Calculated properties

Compound  Space group  Case  Functional  Remark  Result
Ho(SeO3)Cl  Pnma  at 300 K  r²SCAN  -  size of cubic forces relative to harmonic forces in per cent for classical thermal motion 16; percentage of the inverse lifetime of heat-carrying phonons due to four-phonon collisions 22; percentage contribution of tunneling to thermal conductivity 11
Ga7AlSb8  F-43m  -  r²SCAN+rVV10 and r²SCAN  -  longitudinal piezoelectric e constant maximised over direction 0.23 C/m²; max. longitudinal piezo coefficient d 2.7 pC/N; max. piezo charge constant d (shear mode) 4.6 pC/N; magnitude of the hydrostatic piezoelectric coefficient d_h 0.0 pC/N; max. longitudinal piezo voltage constant g 19.2 mV m/N; highest thickness coupling coefficient k_t² 0.3 %
InSbS  Cm  at 300 K  r²SCAN+rVV10  -  phonon frequency at which cumulative κ_lat reaches 50% of the total 33 cm^-1; phonon frequency at which cumulative κ_lat reaches 90% of the total 75 cm^-1
BaSrTe2  R-3m  -  r²SCAN+rVV10  -  specific heat c_v at 298 K 0.204 J/g·K
Ag2MgSnSe4  I-4  -  r²SCAN+rVV10  -  ΔE_f -0.56 eV/atom
BaSrSiO4  P2_12_12_1  -  r²SCAN  -  elastic modulus c44 43.3 GPa; elastic modulus c55 48.5 GPa; elastic modulus c66 44.1 GPa
Na3Y2ScSe6  C2/m  -  r²SCAN+rVV10  -  rms atomic displacement of sodium per Cartesian direction at 0 K 0.072 Å; rms atomic displacement of yttrium per Cartesian direction at 0 K 0.041 Å; rms atomic displacement of scandium per Cartesian direction at 0 K 0.048 Å; rms atomic displacement of selenium per Cartesian direction at 0 K 0.043 Å
Na4OsH6  R-3c  -  r²SCAN  -  upper limit of the phonon spectrum 1820 cm^-1; mean phonon frequency 624 cm^-1; first-moment Debye temperature 1197 K; largest gap in the phonon spectrum 598 cm^-1; zero-point energy (ZPE) 116.0 meV atom⁻¹; specific heat c_v at 298 K 0.560 J/g·K
NaNbS6  Cc  -  r²SCAN  -  rms atomic displacement of sodium per Cartesian direction at 0 K 0.086 Å; rms atomic displacement of niobium per Cartesian direction at 0 K 0.038 Å; rms atomic displacement of sulfur per Cartesian direction at 0 K 0.056 Å
PO2F (phosphenic fluoride)  P2_12_12_1  mobile holes (h⁺)  HSE06+SOC  -  absolute Seebeck coefficient S(T = 900 K) at doping level N = 1e+18 cm⁻³ 876 μV K⁻¹; absolute Seebeck coefficient S(T = 900 K) at doping level N = 1e+19 cm⁻³ 678 μV K⁻¹; absolute Seebeck coefficient S(T = 900 K) at doping level N = 1e+20 cm⁻³ 480 μV K⁻¹; absolute Seebeck coefficient S(T = 900 K) at doping level N = 1e+21 cm⁻³ 282 μV K⁻¹
Cu2ZnSiSe3S  Cm  -  r²SCAN  signs depend on the cell's orientation  clamped-ion electro-optic coefficient r42 -1.33 pm/V; clamped-ion electro-optic coefficient r23 -1.39 pm/V; clamped-ion electro-optic coefficient r51 0.84 pm/V; clamped-ion electro-optic coefficient r13 0.91 pm/V; clamped-ion electro-optic coefficient r33 -0.48 pm/V; clamped-ion electro-optic coefficient r11 -0.41 pm/V
AgCrTiS4  I2_12_12_1  at 300 K  r²SCAN  -  phononic part of the thermal conductivity 2.3 W/m·K; k_L (no isotope scattering) 2.3 W/m·K; κ_lat (grain size 100 nm) 1.7 W/m·K; lattice thermal diffusivity (D_lat) 1.2 mm²/s; isochoric heat capacity Cv 1.94 MJ/(m³ K); heat-capacity-weighted relative anharmonic linewidth (% of phonon frequency) 3.7
Nd3Ga  Pm-3m  -  r²SCAN  -  unscreened plasma energy ħω_pl 4.1 eV; r.m.s. band velocity at the Fermi level 0.37 ×10⁶ m/s; sum of the spin-up and spin-down DOS at the Fermi energy 1.36 per eV per atom; λ 1.97; transport EPC parameter 1.91; energy below which phonons contribute 50% of the transport coupling constant λ_tr 6.7 meV
CuAlF6  R-3  -  r²SCAN  -  Cu-projected mean phonon frequency 289 cm^-1; Al-projected mean phonon frequency 433 cm^-1; F-projected mean phonon frequency 343 cm^-1
C5H9ErN2O8  C222_1  -  r²SCAN+rVV10  without LO-TO splitting  highest phonon wavenumber at q = 0 (without LO–TO splitting) 3459 cm^-1
Rb3CrF7  P4/mbm  -  HSE06  -  high-frequency dielectric constant 2.19; refr. index 1.48; Δn 0.024; sub-bandgap reflectance 0.037; electronic dipole polarizability 12.8 Å³ per formula unit